- monoclinic C3Nb4Ta2 (C2/m): DFT-r2SCAN calculated E_g 0.00 eV
- tetragonal CdCu4S8Sn2Zn (P-42m): DFT-HSE06 calculated E_g 1.14 eV
- orthorhombic O6Si2Ti (C222), shear strain of +3% between the [001] and [100] directions: DFT-HSE06 calculated E_g 5.85 eV
- cubic CaFeH3 (Pm-3m): DFT-PBEsol calculated E_g 0.00 eV
- tetragonal BaMgMoO8W (I-4): DFT-PBEsol calculated E_g 3.16 eV
- CoPdNi2Si8 (Cm), at 1.5 GPa: WC calculated E_g 0.00 eV
- hexagonal Pt2Si3 (P6_3/mmc), +2% axial strain in the [1-100] direction: optB88-vdW calculated E_g 0.00 eV
- trigonal CdO2Zn (P3m1), under biaxial strain of +4.5% in the (0001) plane: HSE03 calculated E_g 1.15 eV
- ilmenite-type LiAsO3 (R-3), +1.6% biaxial strain in the (0001) plane: GW (G₀W₀@PBE) calculated E_g 5.57 eV
- rhombohedral Li7O6Ta (R3): DFT-PBEsol calculated E_g 4.35 eV
- monoclinic Cl2CuH4O2 (C2/m): DFT-PBEsol (remark: not the ground state) calculated E_g 0.00 eV
- PbZrO3 (Pnma): DFT-HSE06 calculated E_g 3.75 eV